Computed values

CH₃N(CH₂)CH₃(ads) on Ni(111)
functional: rev-vdW-DF2
smallest bond length between C of the adsorbate and Ni of the surface: 2.09 Å
smallest bond length between N of the adsorbate and Ni of the surface: 2.00 Å
d_max(C-N) within the adsorbate: 1.48 Å